Simulation summary

Pt4Si3Ge (Pm), -3% uniaxial strain along [001] by r²SCAN → lattice constant a 5.700 Å, lattice constant b 3.682 Å, lattice constant c 5.828 Å, density 12.72 g/cm³, mean distance to the nearest neighbour 2.420 Å, shortest distance from Pt to its first shell of neighbours 2.398 Å